Calculated properties

SnCd3SeTe3 (space group Amm2) by PET-MAD-S 1.6 (machine-learned potential) (remark: without LO-TO splitting) → highest optical phonon frequency at Γ 160 cm^-1
UIrSi (space group Pnma, No. 62) by LDA → magnetic moment 0.32 μB/atom
YCoIr₄ (space group Cmmm, No. 65), 10 GPa by PET-OMat-S (machine-learned potential) → V/N 15.9 Å³/atom
BiGaSeO₆ (space group P312, No. 149), with the lattice vectors of BiGaTeO₆ by PET-OMAD-S+D3(BJ) (machine-learned potential) → Hill shear modulus 55.21 GPa, Hill-averaged Young's modulus 139.7 GPa, C11 202.8 GPa, C12 83.83 GPa, C13 49.21 GPa, C33 144.5 GPa